Computed values

## Pt₃Cs₂S₂Se₂ (Fmm2)
RPBE results
harmonic mean of the directional hole effective masses: 1.084 m0

## HfSi₅N₈ (I-4)
GGA-PBE results
remark: doubtful
harmonic mean of the directional hole effective masses: 2.101 m0

## AlScY₂O₆ (P-6m2)
AM05 results
harmonic mean of the directional hole effective masses: 1.345 m0

## alpha-gallium phosphate, -1.5% [11-20] uniaxial strain
GGA-PBE results
remark: doubtful
harmonic mean of the directional hole effective masses: 7.274 m0